Calculated properties

Within revTPSS, HfZrNb2Se6Te2 (Pm) (remark: doubtful: it includes the strain energy of another functional's geometry) is found to have an energy of mixing from HfNbSe3Te and ZrNbSe3Te in the Pm structure of 2.546 meV/atom.